First-principles data

r2SCAN predicts that triclinic B2 Pd2 Pt5 [#2] has a reflectance (450 nm) of 52 %, a reflectance (550 nm) of 60 %, a reflectance (633 nm) of 65 % and a reflectance (650 nm) of 66 %.